Computed values

Task: estimate the ωB97M-V//ωB97X-D3(BJ) result for HfCl₄ + GeH₃ → HfCl₃ + GeH₃Cl (abstraction, gas phase) (remark: this method missed its lab check on transition metals' reaction enthalpies; strong spin-orbit coupling is left out).
Answer: ΔHr(T = 298 K) 89.6 kJ/mol, ΔGr at 1 bar and 100 °C 84.7 kJ/mol, ΔGr at 1 bar and 200 °C 83.6 kJ/mol, ΔGr at 1 bar and 300 °C 82.5 kJ/mol and ΔGr at 1 bar and 400 °C 81.5 kJ/mol

Q: What does PW6B95-D3(BJ)//ωB97X-D3(BJ) give for the gas-phase addition WO2Cl2 + HCOOH → WO(HCOO)(OH)Cl2 (remark: not checked against measurements)?
A: The ΔHr(T = 298 K) is -46.3 kJ/mol.

Q: What does PBE0-D3(BJ)//ωB97X-D3(BJ) give for the exchange reaction RuF₅(g) + TiCl₄(g) → RuClF₄(g) + TiCl₃F(g) (remark: not checked against measurements)?
A: The ΔHr(T = 298 K) is -85.8 kJ/mol.

Q: What does CCSD(T)//ωB97X-D3(BJ) give for the gas-phase conversion of SiBr₃NH₂ to SiBr₂(NH₂)₂ via protonolysis by NH₃ with release of HBr?
A: The ΔHr(T = 298 K) is 6.7 kJ/mol.

Task: estimate the PW6B95-D3(BJ)//ωB97X-D3(BJ) result for the gas-phase protolysis Ni(CH2CHCH2)Cp + PH3 → Ni(PH2)Cp + CH3CHCH2 (remark: the same calculation in ωB97M-V missed its lab check on transition metals' reaction enthalpies).
Answer: ΔHr(T = 298 K) 31.5 kJ/mol

Q: What does PBE0-D3(BJ)//ωB97X-D3(BJ) give for the gas-phase ligand exchange Rh(Me-amd)(CO)2 + GeH4 → RhH(CO)2 + GeH3N(C(CH3)(NCH3))(CH3) (Me-amd: N,N'-dimethylacetamidinate) (remark: not checked against measurements)?
A: The ΔHr(T = 298 K) is 124.7 kJ/mol.

Task: estimate the PBE0-D3(BJ)//ωB97X-D3(BJ) result for the gas-phase oxidative addition Mo(EtCp)2 + SiH4 → MoH(EtCp)2(SiH3) (remark: the same calculation in ωB97M-V missed its lab check on transition metals' reaction enthalpies).
Answer: ΔHr(T = 298 K) -149.0 kJ/mol

Q: What does r2SCAN-D4//ωB97X-D3(BJ) give for the exchange reaction PtF₆(g) + AlI₃(g) → PtF₅I(g) + AlFI₂(g) (remark: not checked against measurements; strong spin-orbit coupling is left out)?
A: The ΔHr(T = 298 K) is -184.8 kJ/mol.

Task: estimate the PW6B95-D3(BJ)//ωB97X-D3(BJ) result for the gas-phase abstraction Rh(MeCp)(chd) + OH → Rh(cyclo[C(CH2)CHCHCHCH])(chd) + H2O (chd: 1,3-cyclohexadiene) (remark: the same calculation in ωB97M-V missed its lab check on transition metals' reaction enthalpies).
Answer: ΔHr(T = 298 K) -113.3 kJ/mol

Task: estimate the CCSD(T)//ωB97X-D3(BJ) result for the gas-phase addition MoOF4 + N2H4 → Mo(NH2NH)(OH)F4 (remark: not checked against measurements).
Answer: ΔHr(T = 298 K) -6.6 kJ/mol

Q: What does r2SCAN-D4//ωB97X-D3(BJ) give for the gas-phase ligand exchange MnCp2 + AlH3 → MnHCp + AlH2Cp (remark: not checked against measurements; a ground state's spin is unsure)?
A: The ΔHr(T = 298 K) is 18.7 kJ/mol.

Task: estimate the CCSD(T)//ωB97X-D3(BJ) result for the gas-phase ligand exchange HfH3(CH3O) + BH3 → HfH4 + BH2OCH3 (remark: not checked against measurements).
Answer: ΔHr(T = 298 K) 78.1 kJ/mol

Task: estimate the PW6B95-D3(BJ)//ωB97X-D3(BJ) result for the protonolysis reaction PtCl₂(CO)₂ + CH₃C(O)OH → Pt(CH₃C(O)O)Cl(CO)₂ + HCl in the gas phase (remark: the same calculation in ωB97M-V missed its lab check on transition metals' reaction enthalpies; a species has a lower, rearranged form).
Answer: ΔHr(T = 298 K) 64.3 kJ/mol

Q: What does CCSD(T)//ωB97X-D3(BJ) give for the exchange reaction TiF₄(g) + SnCl₄(g) → TiClF₃(g) + SnCl₃F(g) (remark: not checked against measurements)?
A: The ΔHr(T = 298 K) is 54.8 kJ/mol.

Q: What does r2SCAN-D4//ωB97X-D3(BJ) give for the gas-phase reaction CuCl + GeH₃ → Cu + GeH₃Cl (remark: the same calculation in ωB97M-V missed its lab check on transition metals' reaction enthalpies)?
A: The ΔHr(T = 298 K) is -37.4 kJ/mol.

Task: estimate the r2SCAN-D4//ωB97X-D3(BJ) result for the gas-phase protolysis TiCpCl3 + N2H4 → Ti(NH2NH)CpCl2 + HCl (remark: the same calculation in ωB97M-V missed its lab check on transition metals' reaction enthalpies).
Answer: ΔHr(T = 298 K) 16.0 kJ/mol

Q: What does CCSD(T)//ωB97X-D3(BJ) give for the vapor-phase protolysis InCp + PH₃ → In(PH₂) + C5H6?
A: The ΔHr(T = 298 K) is 112.3 kJ/mol.

Task: estimate the PW6B95-D3(BJ)//ωB97X-D3(BJ) result for the gas-phase oxidative addition CoCl2 + N2H4 → Co(NH2)2Cl2 (remark: the same calculation in ωB97M-V missed its lab check on transition metals' reaction enthalpies; a ground state's spin is unsure).
Answer: ΔHr(T = 298 K) 36.8 kJ/mol

Q: What does PW6B95-D3(BJ)//ωB97X-D3(BJ) give for the gas-phase conversion of TiF₄ to Ti(PH₂)F₃ via protonolysis by PH₃ with release of HF (remark: the same calculation in ωB97M-V missed its lab check on transition metals' reaction enthalpies)?
A: The ΔHr(T = 298 K) is 143.6 kJ/mol.

Task: estimate the CCSD(T)//ωB97X-D3(BJ) result for the gas-phase conversion of RhCl(CO)₂ to Rh(CH₃CH₂O)(CO)₂ via protonolysis by CH₃CH₂OH with release of HCl (remark: the same calculation in ωB97M-V missed its lab check on transition metals' reaction enthalpies).
Answer: ΔHr(T = 298 K) 42.3 kJ/mol

Q: What does PBE0-D3(BJ)//ωB97X-D3(BJ) give for the gas-phase conversion of SiH₂ClF to SiH₂F₂ via protonolysis by HF with release of HCl?
A: The ΔHr(T = 298 K) is -42.9 kJ/mol.

Task: estimate the PW6B95-D3(BJ)//ωB97X-D3(BJ) result for the exchange reaction SiHCl₃(g) + SiH₄(g) → SiH₂Cl₂(g) + SiH₃Cl(g) (remark: not checked against measurements).
Answer: ΔHr(T = 298 K) 7.4 kJ/mol